DFT results

ferroelectric lithium metaniobate, substitutional erbium on the lithium site | DFT (r2SCAN) | Bader charge of the Er atom (defect charge +2): 2.19 e